Simulation summary

- anti-Th3P4-type Gd4Sb3, Sr_{Gd}, site fraction 1/16: HISS DOS within ~0.4 eV of EF 0.266 states/eV per atom, spin polarisation near the Fermi level 88.22 %, total spin moment per cell 116 Bohr magnetons, highest spin magnetic moment among all atomic sites 7.465 Bohr magnetons
- triclinic GaPO2S2 [No. 1], As_{P}, site fraction 1/6: mTASK calculated width of the largest electronic gap close to EF 4.060 eV, calculated highest occupied to lowest unoccupied eigenvalue gap 4.060 eV
- orthorhombic CuBa2Si3 [No. 69]: LDA calculated Eg 0.00 eV
- trigonal Sn5Ge5Si6 [No. 156], neutral Vac_{Si} (site 3 of 6), 48-atom host supercell, chemical potentials taken from the elemental phases: r2SCAN+rVV10+SOC (remark: doubtful: it includes the strain energy of another functional's geometry) formation enthalpy -0.53 eV
- orthorhombic Al5As4Sb [No. 44]: MACE-MPA-0 (machine-learned potential) bulk modulus K 74 GPa
- monoclinic ZnNi8Co2 [No. 12], (100)-oriented surface, t_film = 18.2 Å: HSE06 (remark: doubtful: the run may have ended in a false, metastable or unconverged electronic or spin state) DOS within ~0.2 eV of EF 0.209 states/eV per atom, spin polarisation near the Fermi level -3.27 %
- tetragonal NiTiZr2 [No. 99], (110)-oriented surface, t_film = 6.5 Å: vdW-DF3-opt2 (remark: doubtful: it includes the strain energy of another functional's geometry) specific surface energy 1.87 J/m²
- monoclinic Cu4BaP2 [No. 12]: r2SCAN+SOC DOS within ~0.2 eV of EF 0.356 states/eV per atom
- TiRh3 [Pm-3m], Nb substituting for Ti, 1 in 8: GGA-PBEsol DOS within ~0.4 eV of EF 0.840 states/eV per atom
- SrScPd2Al [I-4m2], (100) surface, 6.4 Å film: r2SCAN+D3(BJ)-ATM calculated Eg 0.00 eV
- tetragonal CdRaSbF [No. 129], As_{Sb}, site fraction 1/8: r2SCAN+rVV10+SOC substitutional energy -0.16 eV
- hexagonal AlZn3Ag3 [No. 176], (0001)-oriented surface, t_film = 4.4 Å: GGA-PBEsol specific surface energy 0.97 J/m²
- orthorhombic AuCuMn2Zr12 [No. 65]: r²SCAN theoretical density 7.512 g/cm^3, mean nearest-neighbour (NN) spacing 2.866 angstrom, cell parameter a 6.607 angstrom, unit cell dimension b 14.96 angstrom, c lattice constant 6.551 angstrom, mean nearest-neighbour (NN) distance of gold for a coordination number of 14 3.131 angstrom
- tetragonal Zn2SeTe [No. 122]: PET-OMat-S (machine-learned potential) (remark: without LO-TO splitting) ω_max(Γ) 196 1/cm
- CaLaYAg [P4mm]: optB88-vdW (remark: doubtful: it includes the strain energy of another functional's geometry) enthalpy of formation -0.16 eV per atom
- monoclinic Ni11YSi [No. 12], neutral Si_{Ni} (next to 8 Ni and 2 Si), 26-atom host supercell, chemical potentials taken from the elemental phases: PET-OMat-S (machine-learned potential) formation enthalpy -1.03 eV
- cubic PbHgNaSb [No. 216], Bi_{Sb}, site fraction 1/8: r²SCAN substitutional energy -0.01 eV
- α-V2O5: PBEsol+DMFT largest long-lived d-shell local moment in the paramagnetic state 0.000 Bohr magnetons, max. instantaneous d moment 1.462 Bohr magnetons
- rhombohedral Os2KCsF12 [No. 166]: r²SCAN enthalpy of formation -2.36 eV per atom
- trigonal Au6Ca2Sb [No. 164], (10-10)-oriented surface, t_film = 22.0 Å: r²SCAN specific surface energy 0.85 J/m²
- cubic Pt2Ce [No. 227], La_{Ce}, with 25% lanthanum: GGA-PBEsol total spin moment per cell 1.796 Bohr magnetons, highest spin magnetic moment among all atomic sites 0.542 Bohr magnetons
- tetragonal In3PtSc4 [No. 123]: BEEF-vdW calculated Eg 0.00 eV
- rhombohedral RhKSe2 [No. 166], (11-20)-oriented surface, t_film = 5.8 Å: PET-MAD-S 1.6 (machine-learned potential) specific surface energy 0.76 J/m²
- orthorhombic CuAg5 [No. 38], (010)-oriented surface, t_film = 4.2 Å: HSE12 DOS within ~0.2 eV of EF 0.225 states/eV per atom
- orthorhombic Pt3Si [No. 62]: WC calculated Eg 0.00 eV
- Cd2SnS2Se [P3m1], neutral S-on-Sn antisite, 24-atom cell: HSE06 calculated width of the largest electronic gap close to EF 0.729 eV, calculated highest occupied to lowest unoccupied eigenvalue gap 0.729 eV
- orthorhombic InNiZrSe3 [No. 63], Co_{Ni}, site fraction 1/6: r²SCAN (remark: doubtful) average distance from the impurity site to the 4 nearest atoms 2.384 angstrom
- ZrI2, neutral Vac_{I} (site 1 of 2) in a sheet, 36 atoms per supercell: LDA electron affinity χ 3.64 eV
- orthorhombic TiBr2I [No. 63], Sn_{Ti}, site fraction 1/8: r2SCAN+rVV10 (remark: doubtful: the cells may be in different spin or electronic states, so their differences needn't come from the stated change) DOS within ~0.4 eV of EF 0.292 states/eV per atom, spin polarisation near the Fermi level 48.74 %, total spin moment per cell 2.023 Bohr magnetons, highest spin magnetic moment among all atomic sites 0.960 Bohr magnetons
- tetragonal Rh2W [No. 141], (001)-oriented surface, t_film = 22.9 Å: r²SCAN work function 4.98 eV
- MnAl6 [Cmcm], In substituting for Mn, 1 in 4: r²SCAN cell parameter a 7.471 angstrom, unit cell dimension b 6.611 angstrom, c lattice constant 8.917 angstrom, average distance from the impurity site to the 10 nearest atoms 2.804 angstrom, relative change in volume per atom 5.272 %
- Zr3Fe2Rh, (110) film, about 9 Å thick ({110} on the underlying cubic axes), with Co for the outermost Fe: GGA-PBEsol net magnetization 0.03 μB/atom